DFT results

The point defect Ag_{Ir} in Ca4 Ir1 O6 (R3̄c) (substituted fraction x = 1/4) was studied in r2SCAN (remark: doubtful), where its net spin moment of the cell equals 6 μB.
The neutral point defect Nb_{Hf} (site 1 of 3) in C7 Hf3 Nb1 Ta3 (P1) (28-atom host supercell) was studied in r2SCAN, where its density of states within about 0.4 eV of the Fermi level equals 0.275 states/eV per atom.
The (101) facet of In4 Pd5 Zr1 (P4/mmm) (film 6.5 angstroms in thickness) was studied in HSE06, where its density of states within about 0.2 eV of the Fermi level equals 0.474 states/eV per atom.
Within HSE12s, Cr1 S8 Sb3 (R3̄m) is found to have a largest spin moment on one atom of 2.912 μB.